Computed values

Crystal & Space group & Case & Functional & Remark & Result \\
\hline
an isolated pair of neutral Mn and Zn atoms & - & lowest electronic state found & scalar-relativistic r2SCAN & - & energy gap between the two lowest electronic configurations found at 1.4 Å 0.23 eV; energy gap between the two lowest electronic configurations found at 1.5 Å 0.01 eV; energy gap between the two lowest electronic configurations found at 1.6 Å 0.23 eV; energy gap between the two lowest electronic configurations found at 1.8 Å 0.65 eV; energy gap between the two lowest electronic configurations found at 2 Å 0.41 eV; energy gap between the two lowest electronic configurations found at 2.2 Å 0.15 eV \\
aluminum phosphide & F-43m & S on P's site at the intrinsic stacking fault on (111), net charge +1, measured from its energy in the bulk on whichever side of the polar fault is lower in energy & HSE06 on r2SCAN geometries (VASP) & not checked against measurements; uncertain by about 0.005 eV from the potential step across the fault & site energy E_site in hexagonal (ABA) stacking at a distance of 0.4 Å from the central plane of the fault in the anion-face direction 0.045 eV; E_seg (hexagonal stacking, 2.8 Å from the fault midplane toward the cation face) 0.007 eV; E_seg (cubic stacking, 5.9 Å from the fault midplane toward the cation face) -0.001 eV \\
amorphous SiO2 film surface with an areal OH density of 4.1/nm² & - & reaction O-H* + Ru(PhEt)(Et-chd) → O-Ru(PhEt)(Et-chd·H)* (Ru(PhEt)(Et-chd) = (1-ethyl-1,4-cyclohexadiene)(ethylbenzene)ruthenium) at a full inhibitor layer of butylphosphonic acid (bound by BuPO3H2 + OH* → PC4H10O3* + H2O; 3.4 per nm²), less one molecule per cell,, surface cell area 1.45 nm² & HSE06-D3(BJ)//r2SCAN+rVV10 & not checked against measurements; a spectator ligand has slipped on or left its metal; one patch of a glass that a learned potential made; the slab has a lower form & reaction energy to the adsorbed products, relative to the separated reactants 0.97 eV \\
cristobalite-like germanium diselenide & I-42d & oxygen incorporated on the selenium sublattice, atoms exchanged with reservoirs of the pure elements & rev-vdW-DF2 with HSE06 band edges & not checked against measurements & formation energy for EF in the middle of the band gap -1.63 eV; equilibrium charge state for a mid-gap Fermi level 0.00 e \\
NbCl5 adsorbed at the bare (101) facet of anatase-phase TiO2 & - & molecular adsorbate, areal density 0.86 nm⁻² & r2SCAN+rVV10 & at best metastable, as a reacted form is lower in r2SCAN+rVV10 & surface distortion energy 1.87 eV; adsorbate deformation energy 2.10 eV; interaction energy between the deformed adsorbate and the deformed surface -6.01 eV; Ec^nl contribution to E_ads -0.62 eV; adsorption ΔZPE 0.03 eV; highest-frequency harmonic mode of the adsorbate 421 cm-1 \\
copper & Fm-3m & free-standing 4.05 nm thick (110) film, 32-layer slab at 300 K, current in the [1-10] direction, from site projections within atomic spheres & r2SCAN meta-GGA & - & G_layer/G_total (ballistic, layer 13 from the top) 3.2 %; G_layer/G_total (ballistic, layer 14 from the top) 3.2 %; G_layer/G_total (ballistic, layer 15 from the top) 3.2 %; G_layer/G_total (ballistic, layer 16 from the top) 3.2 % \\
germanium-doped, cation-deficient Al0.67Sc0.33N, hexagonal BN-like polymorph with planarity enforced, 12.5% dopant and 4.17% compensating vacancies on cation sites & - & fully relaxed, single Al24Sc16Ge6N48 SQS & r2SCAN+rVV10 & - & cell volume divided by the number of cation sites 22.07 Å³; unit-cell c/a ratio 1.254 \\
HfNiSi (hafnium nickel silicide) & Pnma & at the r2SCAN equilibrium geometry, lattice constants ordered b < a < c & r2SCAN + Boltzmann transport with a constant mean free path & not checked against measurements & relative resistivity change in a transverse magnetic field (orbital effect, averaged over three axes, B times mean free path of 100 T nm) 4.3 %; relative resistivity change in a transverse magnetic field (orbital effect, averaged over three axes, B times mean free path of 1000 T nm) 130 %; orbital Δρ∥/ρ0 averaged over three axes at Bℓ = 100 T·nm 1.4 %; orbital Δρ∥/ρ0 averaged over three axes at Bℓ = 1000 T·nm 17 % \\
AlMe3 adsorbed on bare hexagonal La2O3(0001) & - & molecular adsorbate, areal density 0.83 nm⁻² & r2SCAN+rVV10 & - & net atoms-in-molecules (Bader) charge on the adsorbate 0.02 e; adsorption-induced vacuum level shift 0.43 eV \\
PF/CoSi2(111) (Si-terminated) & - & - & rev-vdW-DF2 & - & d(P_ads–Co_surf), shortest 2.29 Å; d(P_ads–Si_surf), shortest 2.39 Å; fluorine–phosphorus bond length in the adsorbate 1.63 Å \\
CH3CH2I on Rh(111) & - & - & optB88-vdW//rev-vdW-DF2 & the same calculation in rev-vdW-DF2 missed its lab check & adsorption energy, with more negative values meaning stronger binding -1.32 eV; formation energy w.r.t. CH4(g) + HI(g) + H2(g) -0.12 eV \\
Si(100)-(2×1) with two H per dimer, one on each dimer atom & - & reaction HfCp(OMe)3 → Hf(C5H5)(OMe)2* + OMe* (opening one of the surface's Si-Si bonds; HfCp(OMe)3 = (cyclopentadienyl)trimethoxohafnium), surface cell area 1.18 nm² & r2SCAN+rVV10 & not checked against measurements & reaction energy to the adsorbed products, relative to the separated reactants 1.13 eV \\
surface reaction C2H4_ads → CH2CH_ads + H_ads on single-crystal Mo(321) & - & - & RPBE//rev-vdW-DF2 & not checked against measurements & ΔE_rxn (species adsorbed separately) -0.50 eV \\
gaseous CrO2(OH)2 & - & name: dihydroxodioxochromium & ωB97M-V//ωB97X-D3(BJ) & not checked against measurements; unsure, as CCSD(T) disagrees; the double hybrid and the other functionals disagree & electron affinity at the fixed neutral geometry 2.20 eV; adiabatic electron affinity 2.99 eV; VDE (anion) 3.94 eV \\
tr6-calcium disilicide & - & - & TASK & not checked against measurements & SF, summed over both spins 5.89 Å⁻²; average Fermi velocity 6.62 ×10⁵ m/s; electronic density of states at the Fermi energy, N(EF) 0.129 states/(eV atom) \\
the gas-phase reaction MoH(NMe2)3 → Mo(NMe2)2 + HNMe2 & - & - & transition-state theory on PBE0-D3(BJ) & not checked against measurements; the saddle lies below the separated products; a ground state's spin is unsure; the products need a change of spin & decadic logarithm of k∞ in s⁻¹ at a temperature of 200 °C -5.5; decadic logarithm of k∞ in s⁻¹ at a temperature of 300 °C -2.3; decadic logarithm of k∞ in s⁻¹ at a temperature of 400 °C 0.0 \\
solid Mo2(C8H18N2)3 (C8H18N2 has SMILES CC(C)[N-]CC[N-]C(C)C) & - & molecular solid crystallizing in C2/c, primitive cell containing 2 formula units & rev-vdW-DF2 & - & ρ_calc 1.352 g cm⁻³; lattice parameter along the unique axis 16.176 Å \\
gas-phase dissociative ionization e⁻ + EtSH → CH3CHSH + H⁺ + 2 e⁻ & - & parent molecule: ethanethiol & r2SCAN-D4//ωB97X-D3(BJ) & not checked against measurements & 0 K thermochemical threshold energy 17.32 eV \\
freestanding (111)-oriented ZrO2 thin film 3 cation layers thick, cut from the ferroelectric orthorhombic Pca2_1 phase & - & P along [001], double-sided H2O adsorption (4 per face) with 1 H⁺ removed at P+ and re-adsorbed at P−, all per 46 Å² cell & LDA on r2SCAN+rVV10 geometries & not checked against measurements & surface energy σ (mean of both faces, relative to the crystal and free H2O at 0 K) -0.72 J/m^2; relative energy ΔE taking the bulk m-phase (P21/c) and isolated H2O at 0 K as zero -300.7 meV per cation; bulk energy difference ΔE, parent phase minus monoclinic (P21/c) phase 40.1 meV per cation; H2O adsorption energy per cell relative to the bare film (negative = favorable) -12.435 eV \\
ceria (CeO2) & Fm-3m & interstitial C & r2SCAN meta-GGA & this charge state isn't settled & Bader charge of the C atom in charge state +4 2.26 e; Bader charge of the C atom in charge state +3 2.19 e; Bader charge of the C atom in charge state 0 0.67 e \\
the gas-phase dissociation Ga(OiPr) → Ga + OiPr & - & - & r2SCAN-D4//ωB97X-D3(BJ) & not checked against measurements & bond dissociation energy D_0 4.03 eV \\
a-GaZnO (Ga:Zn = 1:1) & - & Zn atom (neighbours O at 1.92, 1.95 and 1.96 Å; H at 1.63 Å; nearest metal Zn at 2.99 Å; 1.63 Å from the defect) at an O vacancy holding two H (charge +2; as one H on metal and a hydroxyl; the missing O was bonded to 2 Ga and 1 Zn; nearest metals Ga at 1.7 Å, Ga at 2.1 Å, Zn at 2.2 Å, Zn at 3.3 Å and Zn at 3.5 Å) & HSE06 ΔSCF on r2SCAN geometries & not checked against measurements; a learned potential made the glass; without the cell's charged background, about 0.2 eV higher per unit of positive charge & Zn 2p chemical shift in binding energy, referenced to the average of all Zn sites in the defect-free film 0.60 eV \\
ferroelectric o-phase (Pca21) Hf0.5Zr0.5O2 (001) layer between two grounded W (110) contacts & - & 8 cation planes thick, ordered alloy, bcc W strained to fit the film, abrupt single-domain model, polarization counted from cubic fluorite, with 1 O added for each outermost cation at its top interface, polarized away from the top interface & r2SCAN+rVV10 & not checked against measurements; includes any change in the interface's reconstruction & uncorrected oxygen incorporation energy at the stoichiometric interface with respect to O2 at 0 K -4.07 eV per O added \\
reaction Ti(N(CH3)2)2(NH2)Cl2* → Ti(N(CH3)2)2(NH)Cl2* + H* on N/Ti-terminated TiN(100) & - & - & rev-vdW-DF2 & this method missed its lab check & transition-state energy relative to the adsorbed reactant 1.15 eV \\
beta-Ga2O3 & C2/m & Li on Ga's site, on the Ga site with 6 O neighbours at a mean 2.00 Å, net spin 1 μB at charge -1 and 0 μB at charge -2, in a metastable form at charge -1 & DD-r2SCAN & the carrier changes its orbital on the way; such barriers missed their lab check, and real ones can be far lower & classical e⁻ capture barrier (CCD curve crossing, q_initial = -1) 0.70 eV; ΔEb for e⁻ capture (Marcus), initial charge state -1 0.94 eV \\
a free-standing (001) film of 12 cation layers cut from polar orthorhombic (Pca21) HfO2 & - & polar axis c, bare, faces named by its polarization as cut & r2SCAN+rVV10 & not checked against measurements; the film left that phase as it relaxed, and what it became depends on the search; the phase may yet survive in DFT; a lower form may have been missed & ⟨M–O⟩ bond length of 2-coordinated O at the negative polar (P⁻) termination 2.01 Å; average Bader charge of O bonded to 2 cations at the negative polar face -1.27 e; ⟨M–O⟩ bond length of 3-coordinated O at the negative polar (P⁻) termination 2.08 Å; average Bader charge of O bonded to 3 cations at the negative polar face -1.31 e \\
oxygen vacancy near the a-Al2O3/a-InGa3Zn2O8 interface & - & 2.3 Å into the amorphous InGa3Zn2O8 from interface 2, total charge 0, reaction: the O vacancy + H2 → 2 H on its cations & RPBE & one path at one site in one model; not checked against measurements & energy of the final state with respect to the neutral site plus free H2 0.66 eV \\
wurtzite GaN doped with 16.7% In on the cation sites & - & (0001) film, in-plane biaxial strain +3%, a single quasi-random Ga40In8N48 configuration & r2SCAN meta-GGA & not checked against measurements & a lattice parameter 3.341 Å; unit-cell parameter c 5.187 Å \\
C at the coincidence interface of Ru(0001) with O-terminated α-quartz SiO2(0001) & - & one solute atom per 0.82 nm², matched at 13:4 surface cells, rotated by 13.9°, SiO2 strained by -0.9% and -0.9% & RPBE & the same calculation in r2SCAN missed its lab check; an idealized interface, with no sites tried inside the SiO2; the fracture surfaces are metastable; the bare oxygen-rich face may have a lower form & Rice-Wang change in work of separation per solute atom, solute on the Ru fracture surface (negative if embrittling) -0.56 eV \\
amorphous In-Ga-Zn oxide (In:Ga:Zn = 4:2:3) & - & O atom (neighbours Ga at 1.83 Å (which has 4 O), Ga at 1.97 Å (5 O), In at 2.15 Å (6 O)), defect-free, quenched sample 1, 1 eV broadening, energy scale calibrated to ZnO's measured peak & r2SCAN with a full core hole & such values missed their lab check; a learned potential made the glass & photon energy at which the O K-edge absorption cross section first reaches 0.25 Mb 532.33 eV; O K-edge XAS intensity-weighted average energy (IWAE, 528–548 eV) 538.61 eV; location of the 1st of 2 maxima in the O K-edge absorption cross-section 534.3 eV; O K-edge XAS peak position (peak 2 of 2) 538.4 eV \\
tantalum & Im-3m & relaxed [111] tensile loading at a fixed hydrostatic pressure of −2 GPa, stress and strain measured from equilibrium at that pressure & r2SCAN meta-GGA & the structure may change to another form before the highest stress; past the first instability in r2SCAN & relative change in volume ΔV/V0 under 35% tensile strain 13.7 %; relative change in volume ΔV/V0 under 37.5% tensile strain 14.8 %; relative change in volume ΔV/V0 under 40% tensile strain 15.8 %; relative change in volume ΔV/V0 under 42.5% tensile strain 16.2 % \\
the gas-phase dissociative electron attachment e⁻ + GeHFCl2 → GeFCl2⁻ + H & - & - & ωB97M-V//ωB97X-D3(BJ) & not checked against measurements & 0 K thermochemical threshold energy -0.50 eV \\